formula & space group & case & functional & remark & result \\
\hline
triclinic NiZnMg2F8 & P-1 & - & r2SCAN & - & volume per atom 11.0 Å³/atom \\
rhombohedral AlTi3C & R-3m & Re on the Al site (Re_Al), 1 of 7 replaced & r2SCAN+SOC & - & substitutional energy 0.92 eV \\
trigonal ZnCd3S4 & P3m1 & neutral missing Cd atom (v_Cd) (site 1 of 6), 48-atom host supercell & r2SCAN & doubtful: the moment doesn't fit the electron count, so bands are partly filled on this k-mesh & total spin moment per cell 0.749 μ_B; highest spin magnetic moment among all atomic sites 0.148 μ_B \\
monoclinic In2Zn4Zr3 & C2/m & (110) face, 7.9 Å thick layer & LDA & doubtful: it includes the strain energy of another functional's geometry & surface energy γ 1.84 J/m² \\
tetragonal Ni2PdIrSi2 & P4mm & - & MS1 & - & average DOS within approximately ±0.4 eV of the Fermi level 0.399 states/eV per atom \\
triclinic PdK4P2S8 & P-1 & Te on the S site (Te_S) (site 1 of 4), doped with 6.25% tellurium & RS-DDH & - & calculated max. energy gap near E_F 3.324 eV; calculated HOMO-LUMO gap 3.324 eV \\
LaRh6Se8 & R-3 & P substituting for Se (3-fold site), 1 in 16 & r2SCAN+SOC & - & average DOS within approximately ±0.4 eV of the Fermi level 0.432 states/eV per atom \\
monoclinic Mo2TiS6 & Cm & two-dimensional (2D) nanosheet, 1-layer slab & r2SCAN+D3(BJ) & - & calculated E_g^dir 0.280 eV \\
hexagonal Cu3Ti & P6_3/mmc & (10-10) face, 9.2 Å thick layer & v2-sregTM & - & work function φ 4.12 eV \\
tetragonal Tl2SeI4 & I4/mmm & neutral interstitial O atom (O_i), 28-atom host supercell & r2SCAN & - & largest displacement of a host atom 0.452 Å \\
hexagonal PbCuY & P6_3mc & (10-10) face, 11.8 Å thick layer & HSE06 & doubtful: it includes the strain energy of another functional's geometry & surface energy γ 1.37 J/m² \\
rhombohedral Mn2MgF6 & R-3 & - & TM & - & highest spin magnetic moment among all atomic sites 4.567 μ_B \\